First-principles data

With RPBE on r2SCAN geometries, we obtain for amorphous Ni60Nb40 with one Nb atom replaced by Ga (unweighted average over sites) (remark: the same calculation in r2SCAN missed its lab check; a learned potential made the glass; only 1 site gave a value; sites were chosen for an easy hop of the host's atom) a relative activation energy for vacancy hopping vs Nb (barrier difference less binding) of -0.40 eV. Calculations on Na diffusing by the vacancy mechanism in cubic Mo3Si (Pm-3n) (on the Mo sublattice, in a pair with one Mo vacancy) with PBEsol on r2SCAN geometries (remark: the same calculation in r2SCAN missed its lab check) yield a diffusion activation energy at constant vacancy concentration of 2.49 eV. With r2SCAN, we obtain for an Ag atom occupying a Sn lattice site in rutile SnO2 (P4_2/mnm) (spin state with total moment 2 μB for defect charge -1 and 1 μB for defect charge -2) (remark: one charge would lose its carrier to a band; such barriers missed their lab check, and real ones can be far lower) an electron capture barrier E_b (classical, CCD, initial charge state q = -1) of 0.48 eV and a classical hole capture barrier at charge -2 from the configuration coordinate diagram of 0.85 eV. Calculations on an F atom (bonded to 2 W of the surface; one of 3 alike) of the adsorbed product of the step WF4* → WF3* + F* (earlier: WF6 dissociates at its bond to F, then the fragment gives F to the face) on uncovered (110) face of tungsten (surface coverage 0.88 nm⁻²) with r2SCAN ΔSCF on r2SCAN+rVV10 geometries (remark: its lab check passed, but had no case like this; the product may have lower forms) yield a F 1s core-level binding energy relative to E_F (calibrated against one experimental peak) of 684.42 eV. Calculations on the gas-phase ligand exchange Ir(hfac)(CO)2 + BH3 → IrH(CO)2 + BH2OC(CF3)(CHC(CF3)(O)) (hfac: hexafluoroacetylacetonate) with transition-state theory with Eckart tunneling on PW6B95-D3(BJ)//ωB97X-D3(BJ) (remark: not checked against measurements; overstated, as the saddle lies below the reactants) yield a log10 rate constant (cm3 molecule-1 s-1, 100 °C, high-P limit) of -14.2, a log10 rate constant (cm3 molecule-1 s-1, 200 °C, high-P limit) of -14.0, a log10 rate constant (cm3 molecule-1 s-1, 300 °C, high-P limit) of -13.9 and a log10 rate constant (cm3 molecule-1 s-1, 400 °C, high-P limit) of -13.7. With DD-r2SCAN, we obtain for a complex of a Hf atom occupying a Ga lattice site and a Ga vacancy defect in beta-Ga2O3 (C2/m) (at Ga sites with 4 O neighbors (average 1.84 Å) and 4 O neighbors (average 1.84 Å), spin moment 1 μB in the +1 charge state and 2 μB in the 0 charge state, with the +1 charge state in a metastable structure) (remark: it has rearranged away from the named sites; one charge is never the lowest (negative U); may be a broken-symmetry spin state; its two charges lie on unlike sites) a ΔQ in the one-dimensional configuration coordinate diagram (+1/0) of 2.95 amu^½ Å and a maximum ionic displacement between the +1 and 0 charge states of 0.21 angstrom. Calculations on a complex of a Ti atom occupying a Hf lattice site and an O vacancy defect in monoclinic HfO2 (P2_1/c) (lowest-energy structure taken separately for each charge) with HSE06 (remark: the supercell may bias an open shell's anisotropy; not checked against measurements) yield a lowest principal value of the force dipole tensor at defect charge q = +1, Fermi level at the top of the valence band (positive when it dilates the crystal) of -9.3 eV, an intermediate principal value of the elastic dipole tensor (positive = expansive) for charge state +1, Fermi level at the VBM of -2.9 eV and a maximum eigenvalue of the elastic dipole tensor P_ij for q = +1 and E_F = E_VBM (positive = expansive) of -0.9 eV. With r2SCAN, we obtain for an In atom (neighbours O at 2.04, 2.16, 2.39 and 2.51 Å; H at 1.73 Å; nearest metal In at 3.19 Å; 1.73 Å from the defect) at an O vacancy holding one H (charge -1; as H on metal; the missing O was bonded to 2 In and 1 Ga; nearest metals In at 2.0 Å, Ga at 2.2 Å, In at 2.3 Å, In at 3.4 Å and Ga at 3.6 Å) in amorphous 3:1:1 indium-gallium-zinc oxide (remark: not checked against measurements; a learned potential made the glass; metals trap two of the electrons, and in HSE06 such forms are almost never as stable as charge +1; without the cell's charged background, about 0.2 eV higher per unit of positive charge; with the core hole its sign may differ) a ΔE_B(In 1s, initial state) with respect to the pristine-film In average of 0.38 eV and a ΔE_B(In 1s, initial state) with respect to the same site in the defect-free cell of 0.06 eV. Calculations on a vanadium atom occupying a Zn lattice site in cubic ordered Mg0.25Zn0.75Se (P-43m) (chemically ordered alloy) with r2SCAN with HSE06 band edges (remark: such peaks were too low in GaN; this method missed its lab check on levels) yield a photoluminescence peak energy for radiative recombination of a valence-band hole with the defect in charge state 0 of 1.18 eV. Calculations on a shorted thin-film capacitor of wurtzite-structured Al0.67Sc0.33N(0001) with Ti-terminated TiN(111) as top and bottom electrodes (8 cation planes thick, ordered alloy with zigzag chains of the rarer cation, rock-salt TiN strained to fit the film, single domain, with Si in place of all the outermost cations at its top interface, polarized toward the top interface, at the interface that the polarization points away from) with r2SCAN+rVV10 (remark: not checked against measurements; the electrode is strained by up to 5.6%) yield a distance between the film's outermost cation plane and the first electrode plane of 2.47 angstrom, an intralayer buckling of the electrode's 1st layer of 0.08 angstrom, a Bader charge summed over the near half of the electrode, per interface area of 5.79 e/nm², an average Bader charge of the film's outermost N atoms of -2.18 e and a z(outermost N) − z(outermost cations) in the film (z pointing outward) of 0.86 angstrom. With HISS, we obtain for B_Si with additional H near the SiO2/Si(001) interface of model 2 (at a depth of 8.0 Å in the Si from interface 1) (remark: one site in one model; not checked against measurements) a ΔE_rxn for passivation (ref. molecular H2, E_F at Si midgap, neg. = exothermic) of 0.40 eV. Calculations on Os on Mg's site in MgO (Fm-3m) (charge +2, spin 1, about D4h symmetry, nucleus: O with 1 Os at 2.05 Å and 5 Mg at 2.14 to 2.21 Å, 2.05 Å from the atom with the most spin, mean of 4 alike) with r2SCAN on HSE06 geometries (remark: in a test radical the isotropic part was over 25% off the all-electron value) yield an isotropic hyperfine interaction with the oxygen-17 nucleus of -3.72 MHz and a ¹⁷O anisotropic hfi parameter (A∥ − a)/2 of -4.49 MHz. Calculations on an O atom (bonded to 3 In and 1 Ga; to 2 In and 1 Ga without the defect; 3.56 Å from the defect) at an O vacancy holding one H (charge -1; as H on metal; the missing O was bonded to 1 In, 1 Ga and 2 Zn; nearest metals Ga at 1.7 Å, Zn at 1.9 Å, In at 2.1 Å, Zn at 2.2 Å and Zn at 3.4 Å) in amorphous InGaZnO4 (cooled at 270 K/ps) with r2SCAN (remark: such values missed their lab check; a learned potential made the glass; metals trap two of the electrons, and in HSE06 such forms are almost never as stable as charge +1) yield an oxygen-17 quadrupolar coupling C_Q of 3.20 MHz and an electric-field-gradient (EFG) asymmetry η of 0.37. Calculations on the transition state of the gas-phase protolysis Rh(EtCp)(cod) + N2H4 → Rh(NH2NH)(cod) + EtCpH (singlet path; EtCpH: 1-ethylcyclopentadiene, cod: 1,5-cyclooctadiene) with ωB97X-D3(BJ) yield a length of the developing hydrogen–carbon bond of 1.24 angstrom and a Mayer bond order between the bond-forming H and C atoms of 0.65. Calculations on a Zn atom (bonded to 5 O; to 4 O without the defect; 3.69 Å from the defect) at an O vacancy (charge 0; the missing O was bonded to 1 In, 2 Ga and 1 Zn; nearest metals In at 1.6 Å, Ga at 2.0 Å, Zn at 2.1 Å, Ga at 2.2 Å and Zn at 3.6 Å) in amorphous 1:3:2 indium-gallium-zinc oxide with LAK on r2SCAN geometries (remark: such values missed their lab check; a learned potential made the glass) yield a ⁶⁷Zn NQCC (C_Q) of -14.5 MHz. With DD-PBE0 on HSE06 geometries, we obtain for Ir in an interstitial position in GaAs (charge state +2, total spin 1/2, point group approx. Cs) a total spin-up minus spin-down population of the As atoms of 0.39 electrons, a total spin-up minus spin-down population of the Ga atoms of 0.19 electrons and a total spin-up minus spin-down population of the Ir atoms of 0.42 electrons. With HSE06 on r2SCAN geometries, we obtain for a Zn atom (bonded to 5 O; to 4 O without the defect; 2.58 Å from the defect) at an O vacancy holding two H (charge +2; as one H on metal and a hydroxyl; the missing O was bonded to 3 Ga; nearest metals Ga at 1.8 Å, Ga at 1.8 Å, Ga at 2.5 Å, Ga at 3.3 Å and Ga at 3.4 Å) in amorphous Ga-Zn-O with Ga:Zn = 5:1 (remark: such values missed their lab check; a learned potential made the glass) a ⁶⁷Zn NQCC (C_Q) of -29.1 MHz. With HSE06, we obtain for a Ta atom occupying a Mg lattice site in normal spinel MgAl2O4 (remark: spin-orbit coupling matters here, and is left out; less sure for a partly filled d or f shell; the host's gap may be too narrow) an acceptor ionization energy (-/0) of 6.78 eV and an E_CBM - E(-/0) of 0.41 eV. Calculations on the reaction PtF6* → PtF5* + F* on Si-terminated PtSi(011) (axes b < a < c) precovered with 2.5 H per nm² (A = 1.58 nm²) with RPBE//rev-vdW-DF2 (remark: any barrier to entering the layer is left out; further bonds break past the saddle) yield an E_TS − E(gas-phase reactant) of -5.58 eV. With r2SCAN on r2SCAN+rVV10 geometries, we obtain for a C atom (in C6H18HfN3; bonded to 3 H and N; one of 6 alike) of the adsorbed product of the step Hf(NMe2)4 → Hf(NMe2)3* + NMe2* on bare InAs(110) surface (surface coverage 0.64 nm⁻²) (remark: the product may have lower forms) a Bader charge on C in the ground state of 0.36 e, a net Bader charge of the core-ionized carbon atom, core-hole charge included of -0.75 e, a core-hole-induced increase in the adsorbate's Bader electron count (overestimates CT) of 0.16 and a highest minus lowest initial-state C 1s core-level shift (CLS) among like atoms of 0.44 eV. Calculations on a single Co adatom on the Ru(0001) surface whose outermost layer is one-quarter Bi with r2SCAN+rVV10 (remark: not checked against measurements; the adatom is metastable, as it's lower once it enters or rearranges the surface; the slab's magnetism may be an artefact; the clean slab's structure differs between functionals; the added element's arrangement is assumed) yield a minimum activation energy for surface diffusion by hopping of 0.806 eV and an activation barrier for atomic exchange between the adatom and the surface layer of 0.680 eV. Calculations on Re migration by the vacancy mechanism in NbN (P-6m2) (on Nb's site, paired with a vacancy of Nb) with PBEsol on r2SCAN geometries (remark: the same calculation in r2SCAN missed its lab check) yield a diffusion activation energy at constant vacancy concentration of 3.05 eV. Calculations on CH3CH(CH2)CH3 group transfer from adsorbed Al(CH3CH(CH2)CH3)Cl2 to the Al-terminated Ni2Al3(10-11) surface leaving adsorbed AlCl2 with r2SCAN+rVV10//rev-vdW-DF2 (remark: this method puts whole depositions too far uphill) yield a reaction energy with each species adsorbed separately of 0.36 eV. With B2GP-PLYP-D3(BJ)//ωB97X-D3(BJ), we obtain for the gas-phase ion-pair formation e⁻ + MnCp(CO)2(OH2) → Mn(CO)2(OH2)⁺ + Cp⁻ + e⁻ (remark: not checked against measurements; spin-contaminated) a thermodynamic threshold energy at 0 K of 8.71 eV. Calculations on an isolated H2 molecule on free-standing monolayer 1H-MoTe2 with one missing Te atom in the upper face with RPBE-D3(0) on r2SCAN+rVV10 geometries (remark: r2SCAN+rVV10 missed its lab check on the few such cases measured; one such state, which may not be the lowest) yield an energy of the dissociated, chemisorbed fragments relative to the free molecule of -0.75 eV. With RPBE + transition-state theory with a kT/h prefactor, we obtain for an As–As bonded As dangling bond with two further Ga back-bonds, close to the Al2O3-on-As-terminated GaAs(001) interface (1.6 Å into the GaAs from interface 2, the lower As-terminated (001) face of GaAs against Al2O3, total charge 0, reaction: As-H → H in one of that atom's back bonds) (remark: one path at one site in one model; the bonds that change differ from those named; the reactants have a lower arrangement; not checked against measurements) a log10 k_f (k_f in s⁻¹, ZPE-corrected) at 125 °C of 9.3 and a log10 k_f (k_f in s⁻¹, ZPE-corrected) at 400 °C of 11.0. With r2SCAN-D4/SMD//B3LYP-D4, we obtain for the aqueous reaction S(O)2(OH)(OOH) + GeH2(SiH3)2 → H2SO4 + GeH(OH)(SiH3)2 (undissociated molecules at 1 mol/L in pure water, no explicit solvent) (remark: checked against only a few measurements) a change in Gibbs energy on reaction at 25 °C of -357.2 kJ mol⁻¹. Calculations on polar orthorhombic (Pca21) Hf0.5Zr0.5O2 with Tm on 18.8% of the cation sites and compensating vacancies on 4.69% of the O sites (no applied stress, one quasirandom Hf13Zr13Tm6O61 supercell, single-domain homogeneous reversal by way of the T phase (P4_2/nmc)) with HSE06 on r2SCAN+rVV10 geometries (remark: not checked against measurements; the polar phase is strongly distorted; the tetragonal structure is distorted; the reversed state isn't stable) yield a barrier to the t-phase of 15.2 meV per formula unit. With HSE06+D3(BJ)//r2SCAN+rVV10, we obtain for W_4/TiO2(110) (rutile, clean surface) (lowest-energy isomer identified, without surface reaction) (remark: the same calculation in r2SCAN+rVV10 missed its lab check; rests on an intact structure that is metastable against reacting with the surface; the program warned about an electronic state; depends on the slab's thickness) an energy gain per atom on clustering of isolated adatoms (positive if clustering is favourable) of 2.00 eV and a binding energy relative to separate adsorbed clusters of 2 and 2 atoms (positive if bound) of 2.66 eV. Calculations on Zn-site-doped ZnSe (F-43m) with 3.4×10²⁰ In atoms per cm³ (1.56% of that sublattice) (periodically repeated neutral dopants, lattice constants fixed at the undoped r2SCAN values, no SOC) with LAK on r2SCAN geometries (remark: not checked against measurements) yield a calculated E_C − E_V of the undoped host of 2.322 eV. Calculations on a complex of a Cd atom occupying a Ga lattice site and a Zn atom occupying a Ga lattice site in GaP (lowest-energy structure taken separately for each charge) with HSE06 (remark: not checked against measurements) yield a defect relaxation volume for q = 0 of 8.3 Å^3, a lower bound over defect orientations of the formation energy change per unit tensile biaxial strain in the (001) plane, defect charge 0 of -80 meV/%, a largest (most positive or least negative) strain derivative of the formation energy among defect orientations, (001) biaxial tension, q = 0 of 4 meV/%, a lowest slope of formation energy vs. tensile strain among defect orientations, uniaxial stress along [110], charge 0 of -67 meV/% and a highest slope of formation energy vs. tensile strain among defect orientations, uniaxial stress along [110], charge 0 of 71 meV/%. With PBEsol, we obtain for the band of the symmetric Hf-N stretch of N bonded to two C and Hf (mixed with the rock of CH3 bonded to N; symmetric N-C stretch of CH3 bonded to N; one mode per cell) at the reacting site after the step O-H* + Hf(NMe2)4 → O-Hf(NMe2)3* + HNMe2 on AlN(10-10) surface with each top-layer Al capped by one OH and each top-layer N by one H (simulation cell of 0.9 nm²) (remark: not checked against measurements; the product may have lower forms) an IR band intensity per simulation cell (electric field along the surface normal) of 5.2 km/mol.